DFT results

Crystal; Space group; Method; Remark; Energy given off on taking up F2 [eV per molecule]
monoclinic Al4W; Cm, monoclinic; r2SCAN meta-GGA; the crystal is unstable; 10.34
orthorhombic GaZn2Ti3; Cmmm, orthorhombic; r2SCAN+rVV10; the crystal is unstable; 10.17
CoAl2; Fd-3m; r2SCAN meta-GGA; the crystal is unstable; 10.25